* Nb3WMo2 [Imma], (001) surface, 6.8 Å film: HSE06 (remark: doubtful: it includes the strain energy of another functional's geometry) surface formation energy 3.1 J m⁻²
* ordered Sr0.75Ca0.25Ag [P4/mmm]: SOGGA electronic DOS in a window of about ±0.4 eV centered on the Fermi energy 0.698 states/eV per atom
* Ag2Ca3 [P4/mbm], (100) facet, film thickness 8.0 Å: HSE06 (remark: doubtful: it includes the strain energy of another functional's geometry) surface formation energy 0.6 J m⁻²
* CsCl-type iron monoaluminide, Pd_Al defect, substitution level 1/16: LDA electronic DOS in a window of about ±0.4 eV centered on the Fermi energy 1.254 states/eV per atom, spin polarization near E_F -41.47 %, total magnetic moment per cell 9.358 Bohr magnetons, highest spin magnetic moment among all atomic sites 0.704 Bohr magnetons
* D019 Ir3W, Pt_W defect, substitution level 1/6: r2SCAN electronic DOS in a window of about ±0.4 eV centered on the Fermi energy 0.670 states/eV per atom
* HgNa2Se2 [I4/mmm], (100) facet, film thickness 10.6 Å: r2SCAN E_vac − E_CBM 3.5 eV
* TaS2 [R-3m], Sc substituting for Ta, 14.3% Sc: r2SCAN+D3(BJ) unit-cell edge length a 3.419 Å, lattice parameter c 18.12 Å, average nearest-neighbor distance at the 6-coordinate dopant site 2.522 Å, ΔV/V (per-atom volumes) 3.243 %
* CCr2Sc2Si2 [C2/m], (100) facet, film thickness 8.5 Å: PBEsol electronic DOS in a window of about ±0.2 eV centered on the Fermi energy 0.726 states/eV per atom, spin polarization near E_F 20.94 %, highest spin magnetic moment among all atomic sites 2.098 Bohr magnetons
* Al2C3Mo2Ti3 [R3m], O_i^{×} defect, calculated in a cell of 40 atoms: r2SCAN max. displacement of host atoms 0.126 Å
* CoRu5 [R32], O_i^{×} defect, calculated in a cell of 24 atoms: PBEsol max. displacement of host atoms 0.328 Å
* AlCuZr [P31m]: PBEsol electronic DOS in a window of about ±0.4 eV centered on the Fermi energy 0.527 states/eV per atom
* ZnAl2O4 spinel [Fd-3m], Ru substituting for Zn, 1 in 4: r2SCAN+rVV10 (remark: doubtful: it includes the strain energy of another functional's geometry) substitutional energy 5.2 eV
* AsP2Ta3 [P-6m2], (11-20) facet, film thickness 6.6 Å: r2SCAN ionization potential (IP) 4.5 eV
* H6HfK2 [P-62m], (10-10) facet, film thickness 10.9 Å: HSE06 distance between the top and bottom atomic planes of the slab 8.866 Å, shortest interatomic contact 1.939 Å
* MgPt6Ti [P4/mmm]: WC electronic DOS in a window of about ±0.4 eV centered on the Fermi energy 0.591 states/eV per atom
* ZrIr2Pd [P4/mmm], neutral Ir-on-Zr antisite, 32-atom cell: r2SCAN average outward relaxation of the first-neighbor shell around the defect -0.057 Å, max. displacement of host atoms 0.065 Å
* IrPd5Zn2 [Cmmm]: r2SCAN mean nearest-neighbour (NN) distance of zinc for a coordination number of 12 2.736 Å
* AsCdPbSb [Cm]: rev-vdW-DF2 electronic DOS in a window of about ±0.4 eV centered on the Fermi energy 0.196 states/eV per atom
* Zr2VN2 [C2/m], (110) surface, 16.4 Å film: HSE06 (remark: doubtful: it includes the strain energy of another functional's geometry) surface formation energy 2.7 J m⁻²
* chalcopyrite silver aluminium telluride, Fe_Al defect, substitution level 1/8: PBEsol total magnetic moment per cell 4.925 Bohr magnetons, highest spin magnetic moment among all atomic sites 3.329 Bohr magnetons
* B2CdGeO6 [R-3], Be_B defect, substitution level 1/8: r2SCAN unit-cell edge length a 4.715 Å, lattice parameter c 15.20 Å, average nearest-neighbor distance at the 3-coordinate dopant site 1.514 Å, ΔV/V (per-atom volumes) 0.635 %
* MgSSe7Zn7 [Cm], Cu_Zn defect (site 5 of 5), doped with 7.14% copper: HSE06 theoretical widest gap in the density of states around E_F 1.571 eV, theoretical ε(lowest unoccupied) − ε(highest occupied) 0.766 eV, total magnetic moment per cell 1 Bohr magnetons, highest spin magnetic moment among all atomic sites 0.448 Bohr magnetons
* A15 Nb3Si [Pm-3n], Pd_Nb defect, substitution level 1/24: PBEsol electronic DOS in a window of about ±0.4 eV centered on the Fermi energy 0.873 states/eV per atom
* CsP2RbZn2 [P-3m1], (11-20) facet, film thickness 4.1 Å: HISS (remark: doubtful: it includes the strain energy of another functional's geometry) surface formation energy 0.3 J m⁻²
* Al2FePd [P4/mmm], (110) facet, film thickness 4.1 Å: r2SCAN electronic DOS in a window of about ±0.2 eV centered on the Fermi energy 0.438 states/eV per atom, spin polarization near E_F 13.69 %, highest spin magnetic moment among all atomic sites 2.559 Bohr magnetons
* Ni2GeO4 [Fd-3m], Cr substituting for Ni, 1 in 8: r2SCAN+rVV10 (remark: doubtful: it includes the strain energy of another functional's geometry) substitutional energy -0.9 eV
* Ga2S4Sb [I4/m]: SCAN electronic DOS in a window of about ±0.2 eV centered on the Fermi energy 0.647 states/eV per atom
* Hf5Sn4 [P63/mcm]: r2SCAN+rVV10 electronic DOS in a window of about ±0.4 eV centered on the Fermi energy 0.476 states/eV per atom
* Pt3Sn2 [Pnma]: r2SCAN volume 19 A^3/atom
* BaMgCu2 [P63/mmc], (11-20) surface, 9.0 Å film: optB88-vdW theoretical bandgap energy 0.0 eV
* β-magnesium molybdate, Sb_Mo defect (site 2 of 2), substitution level 1/4: LDA total magnetic moment per cell 1 Bohr magnetons, highest spin magnetic moment among all atomic sites 0.247 Bohr magnetons
* WGe2 [I4/mmm], Cu substituting for Ge, 1 in 18: PBEsol unit-cell edge length a 3.292 Å, lattice parameter c 8.204 Å, average nearest-neighbor distance at the 10-coordinate dopant site 2.683 Å, ΔV/V (per-atom volumes) -0.628 %